{"formula": "CsRb3Pt2Cl12", "sg": "P-4m2", "xc": "DFT (r2SCAN)", "calculated density [g/cc]": 3.909, "average distance from each atom to its closest neighbor [Å]": 2.607, "unit-cell edge length a [Å]": 7.131, "lattice parameter c [Å]": 10.07, "mean Cs–neighbor distance (12 nearest neighbors) [Å]": 3.599, "mean Rb–neighbor distance (12 nearest neighbors) [Å]": 3.558}
{"formula": "SbScSe2Te", "sg": "R3m", "xc": "hybrid DFT (HSE06)", "theoretical minimum direct band gap [eV]": 0.754}
{"formula": "K2Pb3P", "sg": "R-3m", "xc": "DFT (PBE)", "ΔEf [eV/atom]": -0.1}
{"formula": "ordered CdSe0.5Te0.5", "sg": "P3m1", "case": "(11-20) facet, 8.8 Å thin film", "xc": "MACE-MPA-0 (machine-learned potential)", "surface energy γ [J/m2]": 0.2}
{"formula": "γ-TiAl", "case": "(110) facet, 8.0 Å thin film", "xc": "DFT (PBE)", "average distance from each atom to its closest neighbor [Å]": 2.783, "distance between the top and bottom atomic planes of the slab [Å]": 5.951, "shortest interatomic contact [Å]": 2.779}
{"formula": "MnCu", "sg": "R-3m", "case": "(11-20) facet, 5.1 Å thin film", "xc": "DFT (PBE)", "remark": "not the ground state", "net spin moment [μ_B/atom]": 1.9}
{"formula": "4H-Ag", "case": "(0001) facet, 16.3 Å thin film", "lab value": "Ag (Fm-3m): mean surface energy = 1.12 J/m² (at the melting point)", "xc": "WC", "remark": "doubtful: it includes the strain energy of another functional's geometry", "surface energy γ [J/m2]": 1.0}
{"formula": "Al4Ta3NbTe16", "case": "sheet", "xc": "PET-MAD-S 1.6 (machine-learned potential)", "mixing enthalpy ΔH_mix with respect to AlNbTe4 and AlTaTe4 in the same 2D structure [meV atom⁻¹]": -13.78}
{"formula": "MgZnHgTe3", "sg": "Imm2", "case": "(100) surface, 4.5 Å film", "xc": "DFT (PBEsol)", "surface energy γ [J/m2]": 0.2}
{"formula": "Ga5AlP4As2", "sg": "P3m1", "case": "neutral Ga vacancy (site 2 of 5), 36-atom cell", "xc": "PBEsol+D3(BJ)", "remark": "doubtful", "total magnetic moment per cell [μB]": 0.027, "largest single-site spin moment (m_max) [μB]": 0.005}
{"formula": "ordered Ga0.2Al0.8Sb", "sg": "Imm2", "xc": "DFT (LDA)", "remark": "doubtful: it includes the strain energy of another functional's geometry", "ΔEf [eV/atom]": -0.1}
{"formula": "GdFe2Sb2", "sg": "I4/mmm", "case": "(101) facet, 3.8 Å thin film", "xc": "DFT (PBE)", "net spin moment [μ_B/atom]": 2.4}
{"formula": "omega-phase Hf", "case": "(0001) facet, 13.1 Å thin film", "xc": "revPBE", "remark": "doubtful: it includes the strain energy of another functional's geometry", "surface energy γ [J/m2]": 1.5}
{"formula": "Tl2O", "case": "oxygen-site nitrogen in a sheet, 1 of 12 replaced", "xc": "r2SCANh+D4", "theoretical largest gap near EF [eV]": 1.301, "theoretical HOMO-LUMO energy gap ΔEHL [eV]": 1.301, "total magnetic moment per cell [μB]": 1, "largest single-site spin moment (m_max) [μB]": 0.660}
{"formula": "YZrPt2", "sg": "Amm2", "case": "(010) facet, 5.3 Å thin film", "xc": "DFT (PBEsol)", "average distance from each atom to its closest neighbor [Å]": 2.734, "distance between the top and bottom atomic planes of the slab [Å]": 3.502, "shortest interatomic contact [Å]": 2.685}
{"formula": "HfPt2S6", "sg": "P-31m", "xc": "SevenNet-0+D3(BJ) (machine-learned potential)", "remark": "doubtful: it relaxed to a cell whose proportions differ from the given one's by over 8%", "single-crystal elastic constant C11 [GPa]": 92.73, "single-crystal elastic constant C12 [GPa]": 56.83, "single-crystal elastic constant C13 [GPa]": 30.90, "single-crystal elastic constant C33 [GPa]": 53.54, "single-crystal elastic constant C44 [GPa]": -9.01}